Calculated properties

When the reaction of SnH3Cl with H2 to form SnH4 and HCl in the gas phase is calculated with PBE0-D3(BJ)//ωB97X-D3(BJ) (remark: the same calculation in ωB97M-V missed its lab check on activation energies), the activation enthalpy at 298 K (from separated reactants, singlet path) is 174.8 kJ/mol.
We ran RPBE ΔSCF on r2SCAN+rVV10 geometries on a Si atom (in Cl3Si; bonded to 3 Cl, and to 3 W of the surface) of the adsorbed product of the step SiCl4 → SiCl3* + Cl* on clean W(110) (coverage 0.88 per nm²) (remark: its lab check passed, but had no case like this; the product may have lower forms) and found that its core-level Si 2p3/2 binding energy (from the Fermi level, calibrated to one measured line) is 101.25 eV.
We ran HSE06 on r2SCAN geometries on an O atom (bonded to 1 In and 2 Ga; 2.21 Å from the defect) (the lower in coupling of 2 such) at an O vacancy (charge +2; the missing O was bonded to 3 Ga; nearest metals Ga at 1.8 Å, Ga at 1.9 Å, Ga at 3.3 Å, Ga at 3.5 Å and Ga at 3.6 Å) in amorphous indium gallium oxide with an atomic In:Ga ratio of 1:5 (remark: such values missed their lab check; a learned potential made the glass; includes a lasting rearrangement of the glass; the sign means little, as η is near 1) and found that its quadrupole coupling C_Q of ¹⁷O is -3.24 MHz.
We ran ωB97X-D3(BJ) on the TS for the homogeneous vapor-phase exchange of ligands that converts TiH3I and SiH4 into TiH4 and SiH3I (singlet path) and found that its Si-I distance (forming bond) is 2.62 Å and its Si-I Mayer bond order (forming bond) is 0.73.
We ran RPBE//rev-vdW-DF2 on HF adsorbed on Si-terminated TaSi2(10-12) precovered with 19.6 F per nm² (1.53 nm² cell) (remark: the same calculation in rev-vdW-DF2 missed its lab check on clean surfaces; the surface itself rearranges; the layer rearranges into a lower form than its reference; the layer has a lower arrangement that the search missed; may include a further rebuilding of the surface) and found that its adsorption energy (negative if bound) is -0.07 eV.
When one impact of a neutral 25 eV Ar atom on NH2/NH3 (3:1) on AlN(0001), one ligand per top Al atom (incident along the normal, on a line that passes 0.88 Å from H 0.5 Å above the top and 0.77 Å from H 0.3 Å above the top, slab at 0 K, at the moment of the greatest force on the projectile) is calculated with RPBE on r2SCAN geometries (remark: not checked against measurements; one trajectory, not a mean), the potential energy (relative to the slab at rest and the projectile far away) is 9.56 eV.
We ran PBEsol on a single tungsten adatom on Ru(0001) whose surface layer is a quarter Cr (remark: the added element's arrangement is assumed) and found that its distance to the nearest Ru atom (at its lowest site) is 2.34 Å, its height above the clean surface's outermost atom (at its lowest site) is 1.74 Å, its Bader charge (at its lowest site) is 0.43 e and its magnitude of its Hirshfeld spin moment (at its lowest site) is 0.02 μB.
We ran r2SCAN+rVV10 on a substrate-free Hf0.5Zr0.5O2 film 8 cation layers thick, cut parallel to the (100) plane of the tetragonal P42/nmc crystal (indexed on a 3.6 × 3.6 × 5.2 Å cell, Hf and Zr in alternate planes, with 1 HF taken up on each face per 37 Å² cell) (remark: not checked against measurements; it may have no barrier to the lower form; only metastable) and found that its mean cation Bader charge in cation layer 1 (counted from the surface, mean of both faces) is 2.65 e, its mean cation Bader charge in cation layer 2 (counted from the surface, mean of both faces) is 2.68 e, its mean cation Bader charge in cation layer 3 (counted from the surface, mean of both faces) is 2.67 e and its mean cation Bader charge in cation layer 4 (counted from the surface, mean of both faces) is 2.68 e.
When the (F_O–Mg_Ga) defect complex in β-gallium(III) oxide (charge +1, spin 1/2, on the O site with 3 Ga at a mean 1.91 Å and the Ga site with 6 O at a mean 2.00 Å, about C1 symmetry, nucleus: O with 2 Ga at 1.92 to 2.11 Å and 1 Mg at 2.13 Å, with the most spin) is calculated with HSE06, the principal ¹⁷O hyperfine value (smallest in size) is 75.3 MHz, the principal ¹⁷O hyperfine value (middle in size) is 77.5 MHz, the principal ¹⁷O hyperfine value (largest in size) is -311 MHz and the core-polarization part of the isotropic ¹⁷O hyperfine coupling is 110 MHz.
We ran r2SCAN on an In atom (bonded to 5 O; to 6 O without the defect; 2.57 Å from the defect) at an O vacancy (charge +2; the missing O was bonded to 4 In; nearest metals In at 2.1 Å, In at 2.1 Å, In at 2.6 Å, In at 3.0 Å and In at 3.5 Å) in In2O3 (amorphous) (remark: such values missed their lab check, which had only other elements; a learned potential made the glass) and found that its quadrupole coupling C_Q of ¹¹⁵In is 143 MHz and its field-gradient asymmetry η is 0.84.
We ran r2SCAN+rVV10 on a shorted capacitor of tetragonal (P4mm) PbZr0.5Ti0.5O3 (001) between Ni(001) electrodes (17 cation planes thick, ending in PbO, ordered alloy, fcc Ni strained to fit the film, single domain) (remark: not checked against measurements; an interface reacted) and found that its out-of-plane zero-field polarization of the structure in the film's middle is 84.9 μC/cm², its electric displacement field in the film's middle is 84.8 μC/cm² and its out-of-plane strain in the film's middle (relative to the bulk at the same in-plane lattice) is 0.2 %.
When the reaction MoO2I* → MoOI* + O* on Mo(111) is calculated with harmonic transition-state theory on optB88-vdW//rev-vdW-DF2 (remark: the same calculation in rev-vdW-DF2 missed its lab check on barriers; a pose with a barely broken bond is lower), the log10 of the forward rate constant in s⁻¹ (200 °C) is 6.1, the log10 of the forward rate constant in s⁻¹ (300 °C) is 7.4 and the log10 of the forward rate constant in s⁻¹ (400 °C) is 8.2.
We ran HSE06 on r2SCAN+rVV10 geometries on Zn+Ge co-substituted GaN in the zinc blende structure (cation site fractions: Zn 8.33%, Ge 8.33%) (stress-free, one quasi-random Ga40Zn4Ge4N48 cell) (remark: not checked against measurements) and found that its highest filled level relative to the wurtzite phase's (aligned at the anions) is 0.12 eV and its lowest empty level relative to the wurtzite phase's (aligned at the anions) is -0.09 eV.
We ran rev-vdW-DF2 on a bilayer of GaSe-type Ga2SeTe (Te-Ga-Ga-Se from the bottom) on GaSe-type Ga2SeTe (Se-Ga-Ga-Te from the bottom) sliding from AbbA BaaB to AbbA CbbC stacking (sites lettered from the bottom, anions in capitals) (remark: not checked against measurements) and found that its lattice constant (fixed at the lone layer's) is 3.945 Å.
When a Ga atom (bonded to 3 N at 1.99 to 2.12 Å and 1 Al at 2.76 Å; 1.8 Å from the defect's centre; 3.3 Å into the Al0.25Ga0.75N from the interface at the Ga face (0001) of Al0.25Ga0.75N) at an N vacancy (charge -1; 4.0 Å into the Al0.25Ga0.75N from the interface at the Ga face (0001) of Al0.25Ga0.75N) in a stack of Al2O3 film on the Al0.25Ga0.75N(0001) substrate is calculated with PBEsol ΔSCF on HSE06 geometries (remark: atoms' shifts narrowly missed their lab check; one small model of the interface; the glass has partly ordered), the core-level Ga 2p binding-energy shift (relative to the mean line inside the Al0.25Ga0.75N without the defect) is -0.95 eV, the initial-state part of the Ga 2p shift (relative to the mean line inside the Al0.25Ga0.75N without the defect) is -0.45 eV and the final-state (screening) part of the Ga 2p shift (relative to the mean line inside the Al0.25Ga0.75N without the defect) is -0.50 eV.
When an isolated W adatom on a pseudomorphic Pd monolayer on Cu(100) is calculated with PBEsol (remark: not checked against measurements; the adatom is metastable, as it's lower once it enters or rearranges the surface; the adatom is partly embedded, or the surface buckles under it; probably depends on the cell's size; the added element's arrangement is assumed), the hopping diffusion barrier in the easiest direction is 0.465 eV and the barrier for exchange with a surface atom is 0.611 eV.
When phosphorus at the coincidence interface joining Cu(111) to a graphene bilayer (one solute atom per 0.66 nm², matched at 12:13 surface cells, rotated by 16.1°, graphene strained by -1.5% and -1.5%) is calculated with RPBE+D4 (remark: not checked against measurements; an idealized interface, with no sites tried inside the graphene), the segregation energy from a substitutional site in bulk Cu (negative if bound) (most stable site) is -0.88 eV.
We ran r2SCAN+rVV10//rev-vdW-DF2 on Ru(CO)4 adsorbed on Al/Ru-terminated RuAl(110) (remark: the same calculation in rev-vdW-DF2 missed its lab check on binding energies; a bond is so stretched that an adsorbate may be little more than its pieces; a ligand is bound by another atom than usual; the slab's lower magnetic state isn't used) and found that its harmonic free energy of adsorption at 10 Pa (200 °C) is -4.60 eV, its harmonic free energy of adsorption at 10 Pa (300 °C) is -4.26 eV and its harmonic free energy of adsorption at 10 Pa (400 °C) is -3.93 eV.
We ran r2SCAN+rVV10 on the reaction 1/2 Cl2(g) → Cl(surface) on Pd(100) slab, initially bare, with Cl surface coverage of 13.2 atoms per square nanometre (1.21 nm² cell) (remark: this method missed its lab check; a rebuilt layer, which a real surface needn't reach; its electronic state is in doubt; r2SCAN+rVV10's magnetism here may be an artefact) and found that its mean reaction energy (from zero up to this coverage) is -1.48 eV and its mean reaction energy (from 9.9 per nm² up to this coverage) is -0.89 eV.
When Mo(NH3)(PF3)3 adsorbed on the Mo/N-terminated (001) surface of β-Mo2N is calculated with r2SCAN+rVV10//rev-vdW-DF2 (remark: the same calculation in rev-vdW-DF2 missed its lab check; some starts fell apart, so it may be short-lived), the formation energy (against Mo(s), HF(g), PH3(g), NH3(g) and H2(g)) is -9.12 eV.
When gaseous IrCp(C2H4) (name: (cyclopentadienyl)(ethylene)iridium) is calculated with binary-encounter-Bethe (BEB) theory on G0W0 levels//ωB97X-D3(BJ) (remark: not checked against measurements), the total electron-impact ionization cross section at 8 eV is 0.300 Å², the total electron-impact ionization cross section at 10 eV is 1.65 Å², the total electron-impact ionization cross section at 12 eV is 3.55 Å², the total electron-impact ionization cross section at 15 eV is 6.78 Å², the total electron-impact ionization cross section at 20 eV is 12.4 Å² and the total electron-impact ionization cross section at 30 eV is 20.0 Å².
We ran r2SCAN+rVV10 on a wurtzite-type Ga0.67Sc0.33N(0001) capacitor with Si-terminated CoSi2(111) electrodes at zero bias (8 cation planes thick, ordered alloy with zigzag chains of the rarer cation, fluorite-type CoSi2 strained to fit the film, abrupt single-domain model, at the interface that the polarization points toward) (remark: not checked against measurements) and found that its distance from the film's outermost cations to the electrode's first plane is 2.29 Å, its buckling of the electrode's first plane is 0.17 Å, its Bader charge of the nearer half of the electrode is -2.49 e/nm², its mean Bader charge of the film's outermost N is -1.64 e and its greatest height of the film's N beyond its outermost cations is -0.59 Å.
We ran transition-state theory with Eckart tunneling on ωB97M-V//ωB97X-D3(BJ) on the gas-phase insertion Pt(CH3)2(CO)2 + SiF2 → Pt(SiF2CH3)(CH3)(CO)2 (remark: this method missed its lab check on rates; may be far slower at low pressure) and found that its log10 of the reaction probability per collision (100 °C, high-pressure limit) is -8.3, its log10 of the reaction probability per collision (200 °C, high-pressure limit) is -7.8, its log10 of the reaction probability per collision (300 °C, high-pressure limit) is -7.4 and its log10 of the reaction probability per collision (400 °C, high-pressure limit) is -7.1.
We ran LAK on r2SCAN geometries on a Zn atom (bonded to 5 O; to 4 O without the defect; 3.78 Å from the defect) at an O vacancy holding one H (charge -1; as H on metal; the missing O was bonded to 2 In and 1 Zn; nearest metals In at 1.5 Å, In at 1.8 Å, Zn at 2.1 Å, Ga at 3.3 Å and Zn at 3.5 Å) in amorphous InGaZnO4 of low density (5.24 g/cm³) (remark: such values missed their lab check; a learned potential made the glass; it may ionize in a larger cell; metals trap two of the electrons, and in HSE06 such forms are almost never as stable as charge +1) and found that its quadrupole coupling C_Q of ⁶⁷Zn is -21.6 MHz.